Simulation summary

(011) surface of Pca2_1 ZrO2, polar axis c, with water at a chemical potential of -1.0 eV from a free molecule's energy at 0 K, lowest termination found, mean of both sides, with H⁺ taken off on the polarization's positive face and H⁺ added on its negative one; r²SCAN+rVV10 (remark: not checked against measurements); water coverage: 7.9 H2O per nm²